According to RPBE, the nitrogen–hydrogen complex (N_S–H_i) in 2H-tungsten(IV) sulfide (P63/mmc, hexagonal) (2H polytype, at the measured lattice, charge 0, C3v symmetry, local vibrational mode: the 3rd highest of 4) has a harmonic vibrational wavenumber of 610 1/cm.

At the r2SCAN+rVV10 level, the band of the Hf-N stretch of NH2 bonded to Hf (mixed with the antisymmetric Al-N stretch of NH bonded to three Al; one mode per cell) at the reacting site before the step N-H* + N-Hf(NH2)3* → (N)2Hf(NH2)2* + NH3 (earlier: HfCl4 binds at N-H and loses Cl as HCl, then NH3 replaces the grafted group's Cl with NH2, releasing HCl (three times)) on AlN(10-10) passivated with one NH2 group on every outermost Al and one H atom on every outermost N (simulation cell of 0.9 nm²) (remark: less sure, as it couples to atoms that were held) shows an ω_harm of 572 1/cm.

At the r2SCAN+rVV10 level, the band of the bend of OH bonded to two Hf (the 2nd highest in wavenumber of 4 such; one mode per cell) at the reacting site after the step O-HfCl3* + H2O → O-HfCl2(OH)* + HCl (earlier: HfCl4 binds at O-H and loses Cl as HCl) on hydroxylated monoclinic HfO2(-111), with 2.3 terminal OH and 2.3 bridging OH per nm² (1.3 nm² cell) (remark: such values missed their lab check in r2SCAN+rVV10; the product may have lower forms) shows an ω_harm of 775 1/cm.

At the RPBE at r2SCAN's lattice level, the phosphorus–vacancy complex (P_Si–V_Si) in 4H-carborundum (P63mc, hexagonal) (4H polytype, charge -3, Cs symmetry, local vibrational mode: the 3rd highest of 3 found about its light atoms, mostly of atoms other than the defect's P, in a phonon gap) (remark: its lab check passed, but had no case like this; the defect has a further local mode, which wasn't calculated) shows a harmonic vibrational wavenumber of 693 1/cm.

According to rev-vdW-DF2, the band of the antisymmetric Ti-N stretch of N bonded to Mo and five Ti (the lower in wavenumber of 2 such; one mode per cell) at the reacting site after the step MoO2Cl2 → MoO2Cl* + Cl* on bare TiN(100) surface with no adsorbates (simulation cell of 1.2 nm²) (remark: such values missed their lab check in r2SCAN+rVV10; the product may have lower forms) has an ω_harm of 522 1/cm.

According to r2SCAN+rVV10, the band of the rock of CH3 bonded to Si (the 3rd highest in wavenumber of 3 such; one mode per cell) at the reacting site after the step N-H* + SiMe3(NMe2) → N-SiMe3* + HNMe2 on Si(100)-2×1 saturated with one NH2 and one H per dimer (NH2 groups aligned on one side of the row) (simulation cell of 1.2 nm²) (remark: the product may have lower forms) has an ω_harm of 662 1/cm and a harmonic frequency ω of the deuterated analog (D for H) of 498 1/cm.

At the rev-vdW-DF2 level, the band of the symmetric Ir-Si stretch of Si bonded to two C and two Ir (mixed with the skeletal bend at Si bonded to two C and two Ir; one mode per cell) at the reacting site after the step SiMe3* → SiMe2* + Me* (earlier: SiMe3(NMe2) dissociates at its bond to NMe2) on adsorbate-free Ir(111) (simulation cell of 1.0 nm²) (remark: such values missed their lab check in r2SCAN+rVV10; the product may have lower forms) shows an ω_harm of 331 1/cm.

According to HSE06 at r2SCAN's lattice, the arsenic–boron complex (As_N–B_Ga) in α-gallium mononitride (charge 0, Cs symmetry, local vibrational mode: the 2nd highest of 5) (remark: may lie within the host's longitudinal optical band) has a harmonic vibrational wavenumber of 778 1/cm.

According to rev-vdW-DF2, the band of the bend of OH bonded to Hf and Si (the higher in wavenumber of 2 such; one mode per cell) at the reacting site before the step Hf-O-H* + SiMe3(NMe2) → Hf-O-SiMe3* + HNMe2 (earlier: HfCl4 binds at O-H and loses Cl as HCl, then H2O replaces the grafted group's Cl with OH, releasing HCl (three times)) on hydroxylated α-cristobalite SiO2(101) (single silanols, 4.9 OH/nm²) (simulation cell of 1.6 nm²) (remark: such values missed their lab check in r2SCAN+rVV10) has an ω_harm of 978 1/cm.

At the PBEsol at r2SCAN's lattice level, the magnesium–phosphorus complex (Mg_In–P_In) in zinc-blende indium monophosphide (charge 0, C1 symmetry, local vibrational mode: the highest of 12 found about its light atoms) (remark: further local modes may be missing) shows a harmonic wavenumber for a supercell of 64 lattice sites with single-k-point sampling of 367 1/cm.

According to DFT-PBEsol, the band of the symmetric B-F stretch of F bonded to B (one mode per cell) at the reacting site before the step F* + BF2* → BF3 (earlier: BF3 dissociates at its bond to F) on adsorbate-free Rh(111) (simulation cell of 1.0 nm²) (remark: such values missed their lab check in r2SCAN+rVV10) has an ω_harm of 1005 1/cm.

At the HSE06 at r2SCAN's lattice level, the hafnium–hydrogen complex (Hf_Y–H_i) in bixbyite yttrium sesquioxide (charge -1, C1 symmetry, local vibrational mode: the 2nd highest of 3) shows a harmonic vibrational wavenumber of 1111 1/cm.

At the r2SCAN+rVV10 level, a gain peak (mostly the Si-H stretch of SiH bonded to two Ge and Si) in the infrared difference spectrum (after less before, reacting groups only, field normal to the surface, 20 cm-1 line width) of the step BH3(g) → BH2* + H* (at the two atoms of one dimer (bare Si and bare Si)) on clean Si0.25Ge0.75(001) (2 × 1) (simulation cell of 2.5 nm²) (remark: the product may have lower forms) shows an ω_harm of 2121 1/cm.

At the r2SCAN+rVV10 level, the band of the antisymmetric N-H stretch of weakly hydrogen-bonded NH2 bonded to Hf and Si (one mode per cell) at the reacting site before the step N-Hf(NH2)(NMe2)2* + NH3 → N-Hf(NH2)2(NMe2)* + HNMe2 (earlier: Hf(NMe2)4 binds at N-H and loses NMe2 as HNMe2, then NH3 replaces the grafted group's NMe2 with NH2, releasing HNMe2) on β-Si3N4(0001) with NH2 and NH coverages of 6.0 and 6.0 nm⁻² (simulation cell of 1.5 nm²) (remark: such values missed their lab check in r2SCAN+rVV10) shows an ω_harm of 3536 1/cm and a harmonic frequency ω of the deuterated analog (D for H) of 2601 1/cm.

According to RPBE at r2SCAN's lattice, the copper–nitrogen complex (Cu_Ga–N_As) in cubic gallium monoarsenide (charge -2, C3v symmetry, local vibrational mode: the 2nd highest of 2) has a harmonic wavenumber for a supercell of 64 lattice sites with single-k-point sampling of 404 1/cm.

According to rev-vdW-DF2, the band of the bend of OH bonded to two Zr (the 2nd highest in wavenumber of 3 such; 4 modes per cell) at the reacting site before the step O-H* + HfCl4 → O-HfCl3* + HCl on hydroxylated m-ZrO2(001) with 7.5 bridging OH/nm² (simulation cell of 1.1 nm²) (remark: such values missed their lab check in r2SCAN+rVV10) has a harmonic band position averaged over modes with intensities as weights of 669 1/cm.